Simulation summary

- ordered Al0.5Ga0.5P [#115]: SevenNet-l3i5 (machine-learned potential) energy of mixing from AlP and GaP in the F-43m structure -3.457 meV/atom